First-principles data

wurtzite Al₀.₈₆Sc₀.₁₄N(0001) capacitor with short-circuited Ta(111) electrodes, abrupt-interface single-domain slab with 8 cation planes, minority cations forming ordered zigzag chains, film lattice imposed in plane on bcc Ta
functional: HSE06 band edges on the r²SCAN+rVV10 line-up
remark: this method missed its lab check; an electrode reconstructed
n-type Schottky barrier with polarisation pointing away from the interface: 1.97 eV
electron barrier height for polarization directed toward the interface: 1.91 eV
p-type Schottky barrier with polarisation pointing away from the interface: 2.73 eV
φ_Bp at the interface where P points from the film into the electrode: 2.79 eV

ferroelectric Pca2_1 ZrO₂(001) film sandwiched between Ta(110) electrodes under short-circuit conditions, t = 8 cation planes, Ta (bcc) strained to film, abrupt, single-domain, P relative to Fm-3m fluorite
functional: HSE06 band edges on the r²SCAN+rVV10 line-up
remark: this method missed its lab check
electron barrier height for polarization directed toward the interface: 1.84 eV

a shorted capacitor of wurtzite AlN (0001) between TiC(110) electrodes, 8 cation planes thick, rock-salt TiC strained to fit the film, single domain
functional: LDA on r²SCAN+rVV10 geometries
remark: the same calculation in HSE06 missed its lab check; an electrode reconstructed; an interface reacted
n-type Schottky barrier with polarisation pointing away from the interface: 2.33 eV
electron barrier height for polarization directed toward the interface: 1.92 eV
p-type Schottky barrier with polarisation pointing away from the interface: 1.97 eV
φ_Bp at the interface where P points from the film into the electrode: 2.39 eV

a shorted capacitor of polar (Pca21) Hf0.5Zr0.5O2 (111) between Ru(0001) electrodes, 6 cation planes thick, ordered alloy, hcp Ru strained to fit the film, abrupt single-domain model, polarization counted from cubic fluorite, with W in place of the metal of the electrode's first plane at its top interface, polarized away from the top interface
functional: RPBE on r²SCAN+rVV10 geometries
remark: the same calculation in HSE06 missed its lab check
n-type Schottky barrier with polarisation pointing away from the interface: 1.38 eV
electron barrier height for polarization directed toward the interface: 1.83 eV
p-type Schottky barrier with polarisation pointing away from the interface: 2.73 eV
φ_Bp at the interface where P points from the film into the electrode: 2.29 eV

ferroelectric Pca2_1 ZrO₂(111) film sandwiched between Ru(0001) electrodes under short-circuit conditions, 6 cation planes thick, hcp Ru strained to fit the film, abrupt single-domain model, polarization counted from cubic fluorite, with 1 O added for each outermost cation at its top interface, polarized toward the top interface
functional: r²SCAN+rVV10
remark: the same calculation in HSE06 missed its lab check
n-type Schottky barrier with polarisation pointing away from the interface: 1.63 eV
electron barrier height for polarization directed toward the interface: 2.15 eV
p-type Schottky barrier with polarisation pointing away from the interface: 2.75 eV
φ_Bp at the interface where P points from the film into the electrode: 2.23 eV

a shorted capacitor of wurtzite Ga0.67Sc0.33N (0001) between Mo(110) electrodes, 8 cation planes thick, ordered alloy with zigzag chains of the rarer cation, bcc Mo strained to fit the film, single domain
functional: RPBE on r²SCAN+rVV10 geometries
remark: the same calculation in HSE06 missed its lab check; the electrode is strained by up to 5.2%; an interface reacted
n-type Schottky barrier with polarisation pointing away from the interface: 1.18 eV
electron barrier height for polarization directed toward the interface: 1.28 eV
p-type Schottky barrier with polarisation pointing away from the interface: 1.99 eV
φ_Bp at the interface where P points from the film into the electrode: 1.89 eV

a shorted capacitor of polar (Pca21) Hf0.5Zr0.5O2 (001) between Mo(110) electrodes, 8 cation planes thick, ordered alloy, bcc Mo strained to fit the film, abrupt single-domain model, polarization counted from cubic fluorite, with Sc in place of all the outermost cations and 1/2 O removed for each outermost cation at its top interface, polarized toward the top interface
functional: LDA on r²SCAN+rVV10 geometries
remark: the same calculation in HSE06 missed its lab check; the film became distorted at an interface
n-type Schottky barrier with polarisation pointing away from the interface: 1.21 eV
electron barrier height for polarization directed toward the interface: 0.58 eV
p-type Schottky barrier with polarisation pointing away from the interface: 2.76 eV
φ_Bp at the interface where P points from the film into the electrode: 3.39 eV

T-phase (P4mm) BaTiO₃ (001) layer between two grounded Al (001) contacts, 16 cation planes thick, ending in TiO2 below and BaO above, fcc Al strained to fit the film, started as one domain, polarized away from the top interface
functional: PBEsol with a finer k-mesh on r²SCAN+rVV10 geometries
remark: the same calculation in HSE06 missed its lab check; an electrode reconstructed; carriers spilled into the film in r2SCAN+rVV10, so barriers and fields reflect a pinned band edge, not the interface
n-type Schottky barrier with polarisation pointing away from the interface: -0.39 eV
electron barrier height for polarization directed toward the interface: -0.13 eV
p-type Schottky barrier with polarisation pointing away from the interface: 2.20 eV
φ_Bp at the interface where P points from the film into the electrode: 1.94 eV

TiN/Al₀.₆₇Sc₀.₃₃N/TiN stack in short circuit ((0001)-oriented wurtzite film, Ti-terminated (111) electrodes), 8 cation planes thick, ordered alloy with zigzag chains of the rarer cation, rock-salt TiN strained to fit the film, abrupt single-domain model, with Al in place of all the outermost cations at its top interface, polarized toward the top interface
functional: RPBE on r²SCAN+rVV10 geometries
remark: the same calculation in HSE06 missed its lab check; the electrode is strained by up to 5.6%
n-type Schottky barrier with polarisation pointing away from the interface: 0.51 eV
electron barrier height for polarization directed toward the interface: 1.52 eV
p-type Schottky barrier with polarisation pointing away from the interface: 2.48 eV
φ_Bp at the interface where P points from the film into the electrode: 1.47 eV

a shorted capacitor of wurtzite Al0.67Sc0.33N (0001) between Ru(0001) electrodes, 8 cation planes thick, ordered alloy with zigzag chains of the rarer cation, hcp Ru strained to fit the film, abrupt single-domain model, with 1/3 N removed for each outermost cation at its top interface, polarized toward the top interface
functional: PBEsol on r²SCAN+rVV10 geometries
remark: the same calculation in HSE06 missed its lab check
n-type Schottky barrier with polarisation pointing away from the interface: 1.09 eV
electron barrier height for polarization directed toward the interface: 0.61 eV
p-type Schottky barrier with polarisation pointing away from the interface: 1.63 eV
φ_Bp at the interface where P points from the film into the electrode: 2.10 eV

T-phase (P4mm) PbZr₀.₅Ti₀.₅O₃ (001) layer between two grounded Au (001) contacts, 16 cation planes thick, ending in (Zr,Ti)O2 below and PbO above, ordered alloy, fcc Au strained to fit the film, abrupt single-domain model, polarized toward the top interface
functional: r²SCAN+rVV10
remark: the same calculation in HSE06 missed its lab check; sensitive to the k-mesh
n-type Schottky barrier with polarisation pointing away from the interface: 2.01 eV
electron barrier height for polarization directed toward the interface: 0.91 eV
p-type Schottky barrier with polarisation pointing away from the interface: 0.81 eV
φ_Bp at the interface where P points from the film into the electrode: 1.91 eV

a shorted capacitor of tetragonal (P4mm) PbTiO3 (001) between VN(001) electrodes, 16 cation planes thick, ending in TiO2 below and PbO above, rock-salt VN strained to fit the film, abrupt single-domain model, polarized away from the top interface
functional: spin-polarized r²SCAN+rVV10 on geometries relaxed without spin
remark: the same calculation in HSE06 missed its lab check; the electrode is strained by up to 5.3%; sensitive to the k-mesh; carriers spilled into the film in r2SCAN+rVV10, so barriers and fields reflect a pinned band edge, not the interface
n-type Schottky barrier with polarisation pointing away from the interface: -0.16 eV
electron barrier height for polarization directed toward the interface: -0.20 eV
p-type Schottky barrier with polarisation pointing away from the interface: 2.17 eV
φ_Bp at the interface where P points from the film into the electrode: 2.21 eV